DFT results

* Sr2SiF8 in C2/m, no. 12, uniaxially strained by +3% along [001], zero transverse strain: r2SCAN+D4 energy difference ΔE with respect to the unstrained lattice 5.363 meV atom⁻¹, uniaxial stress σ (positive in tension) 3.901 GPa
* TaHfCN in R3m, no. 160: r2SCAN-L volume per atom 11.5 Å³ per atom
* MgCd2Zn2Se5 in I-4m2: DFT (r2SCAN) electron effective mass m* 0.13 mₑ
* Hg3Zn3Se4Te2 in Cm, no. 8, under 0.5 GPa: PET-OMat-S+D3(BJ) (machine-learned potential) frequency of the lowest Γ-point optical mode (negative values denote imaginary frequencies) 15.10 cm⁻¹
* Ir3Ga2Al in P4/mmm, no. 123: DFT (r2SCAN) (remark: without LO-TO splitting) highest phonon wavenumber at q = 0 (without LO–TO splitting) 378 cm⁻¹
* SrSbAsO6 in P312, no. 149: hybrid DFT (HSE06) calculated band gap 5.05 eV
* Pd3Ag in I4/mmm, no. 139: r2SCAN+D3(BJ) calculated band gap 0.00 eV
* YNi4Ge in Cmmm, no. 65: hybrid DFT (HSE06) formation enthalpy -0.49 eV atom⁻¹
* Sr3Ga2As4 in C2/m, no. 12: DFT (PBEsol) volume per atom 25.7 Å³ per atom
* PbMg4Te2SSe2 in Cm: DFT (r2SCAN) formation enthalpy -1.10 eV atom⁻¹
* zinc-blende Si0.5Ge0.5: DFT (LDA) volume per atom 21.1 Å³ per atom
* HgPbZn3S3Te2 in Cm, no. 8: r2SCAN+rVV10 (remark: doubtful) electron effective mass m* 1.46 mₑ
* ScRhCu2 in I4/mmm, no. 139: PBEsol+DMFT calculated band gap 0.00 eV
* ZrSn2S3Se3 in P3m1, +1.5% uniaxial strain along [11-20], other dimensions held: r2SCAN+D3(BJ)-ATM calculated band gap 0.83 eV
* Fe2Pt in Cmmm, no. 65, constrained to the Fe2Co lattice: DFT (r2SCAN) magnetic moment per atom 2.05 Bohr magnetons per atom
* MnF3 in Pm-3m: r2SCAN+SOC calculated band gap 0.00 eV